DFT results

Q: What does r2SCAN+rVV10 give for monoclinic Bi<sub>3</sub>InTe<sub>6</sub> (Cm)?
A: The bulk modulus is 30 GPa.

Q: What does r2SCAN give for the (131) surface plane of orthorhombic MnFeB<sub>3</sub> (Cmcm)?
A: The surface energy is 1.87 J/m2.